Calculated properties

loss of NH2 from SiF2(NH2)2 to give SiF2(NH2) in the gas phase by B2GP-PLYP-D3(BJ)//ωB97X-D3(BJ) (remark: not checked against measurements) → energy required to break the bond at T = 0 K 4.98 eV
CH3CH(CH2)CH3 transfer from Al(CH3CH(CH2)CH3)3Br* to the Al-terminated Al3Ta(110) surface to give Al(CH3CH(CH2)CH3)2Br* and CH3CH(CH2)CH3* by optB88-vdW//rev-vdW-DF2 (remark: this method puts whole depositions too far uphill) → reaction energy with each species adsorbed separately -0.39 eV
gas-phase dissociation Hf(NHMe)(OMe)3 → Hf(OMe)3 + NHMe by PBE0-D3(BJ)//ωB97X-D3(BJ) (remark: not checked against measurements) → energy required to break the bond at T = 0 K 4.00 eV
HfO2 (polar orthorhombic Pca2₁) doped with Ca on 3.12% of the cation sublattice and charge-balanced by vacancies on 1.56% of O sites, (001) epitaxial film, +2% biaxial strain, alloy modeled by one Hf31CaO63 SQS, polarization reversal of 32 formula units along the lowest path found without constraints by HSE06 on r²SCAN+rVV10 geometries → calculated band gap Eg (at the transition state) 5.4 eV